DFT results

Within r²SCAN+U, CuBaO2 [C2/m] is found to have a net magnetic moment of 0.00 μB/atom.
Within r²SCAN, AlAuEu [Pnma] is found to have a nearest neighbours (Au–Al) of 2.68 Å and a nearest neighbours (Eu–Au) of 3.09 Å.
Within r²SCAN+rVV10, Rb2Hg3Te2 [C2/m] is found to have a volume of 33.4 Å³/atom.
GaLi3F6 [Pna2_1] was studied in HSE06, where its calculated least direct gap equals 9.31 eV and its calculated band gap with spin-orbit coupling equals 9.31 eV.
RhCu5Au2 [I4/mmm] was studied in r²SCAN, where its interband ε2 (0.5 eV) equals 91, its interband ε2 (0.75 eV) equals 52, its interband ε2 (1 eV) equals 71, its interband ε2 (1.25 eV) equals 53, its interband ε2 (1.5 eV) equals 33 and its interband ε2 (2 eV) equals 19.
The 119Sn Mössbauer spectrum of SnHgCu2Te4 [I-42m] was studied in r²SCAN+rVV10, where its isomer shift against CaSnO3 or SnO2 (Sn) equals 2.09 mm/s, its quadrupole splitting (Sn) equals 0.12 mm/s, its field gradient Vzz (Sn) equals -1.44 ×10²¹ V/m² and its field gradient's asymmetry (Sn) equals 0.00.
Within r²SCAN, Ga3Pt2RhSc3 [P-62m] is found to have a wavelength (dip in reflectance) of 440 nm and a reflectance (dip in reflectance) of 45 %.
Within r²SCAN, InAu3Pd3 [R-3m] (remark: elastically unstable) is found to have an elastic constant (C11) of 213 GPa, an elastic constant (C12) of 111 GPa, an elastic constant (C13) of 84.2 GPa, an elastic constant (C33) of 251 GPa, an elastic constant (C44) of 28.3 GPa and an elastic constant (C14) of 40.6 GPa.
Within r²SCAN, Mn2Ru [P63/mmc] is found to have a resistivity times mean free path along worst axis of 31.5 ×10⁻¹⁶ Ω m².
Within r²SCAN+rVV10, MnAlTe4 [P2/m] is found to have a nearest neighbours (Mn–Te) of 2.70 Å and a nearest neighbours (Al–Te) of 2.76 Å.
Within r²SCAN, TmPb2SbO6 [C2/m] is found to have a mean Bader basin volume (Pb) of 20.4 Å³, a mean Bader basin volume (Tm) of 11.7 Å³, a mean Bader basin volume (Sb) of 8.7 Å³ and a mean Bader basin volume (O) of 13.2 Å³.
Within r²SCAN+rVV10, CaKRb2Cl5 [Immm] is found to have a quadrupole coupling size (K) of 1.01 MHz, a highest NQR line (K) of 0.580 MHz, a field gradient Vzz (Ca) of -0.77 ×10²¹ V/m², a field gradient's asymmetry (Ca) of 0.74, a quadrupole coupling size (Ca) of 0.758 MHz and a highest NQR line (Ca) of 0.153 MHz.
Al2CuCsBr8 [P-3] was studied in r²SCAN+rVV10, where its electron mass (in the ab plane) equals 0.38 m_e and its electron mass (along c) equals 0.36 m_e.
Within r²SCAN+rVV10, CsAgSb2Cl8 [P-1] is found to have a field gradient Vzz (Sb) of -21.8 ×10²¹ V/m², a field gradient's asymmetry (Sb) of 0.41, a quadrupole coupling size (Sb) of 287 MHz and a highest NQR line (Sb) of 83.4 MHz.
Within r²SCAN+rVV10 shifted to the HSE06 gap, Cs6Br3ClF2 [C2/m] is found to have a refractive index at long wavelengths of 1.62, an electronic permittivity of 2.62, a refractive index at 589 nm of 1.64, a birefringence at long wavelengths of 0.014, a birefringence at 589 nm of 0.015 and a Abbe number of 43.
Cu2Ca3O4F2 [I4/mmm] was studied in r²SCAN, where its distance to the next valence band of its spin equals 0.00 eV.